First-principles data

- H₂PO₄⁻-induced Si–O bond scission in Si(CH₃)₂(OH)–OSiH₃ (low-k OSG cluster model) in aqueous solution, 3 further explicit waters, etchant at 1 mol/L, associative path: r2SCAN-D4/SMD//B3LYP-D4 (remark: this method missed its lab check; in ωB97M-V/SMD it lies below a neighboring minimum, so is no barrier from that side) Gibbs energy of the first transition state relative to the separated reactants (Si-O forms and H transfer, 25 °C) 83.3 kJ/mol
- rupture of the Si–N linkage of Si(NH₂)F₂-NHSiH₃, a molecular model of silicon nitride, by F⁻ together with NH₄⁺ in aqueous medium, 3 further explicit waters, etchant at 1 mol/L, its parts already together, associative path: r2SCAN-D4/SMD//B3LYP-D4 (remark: this method missed its lab check; the vibrations don't confirm a saddle) Gibbs energy of the first transition state relative to the separated reactants (Si-F forms, 25 °C) 25.2 kJ/mol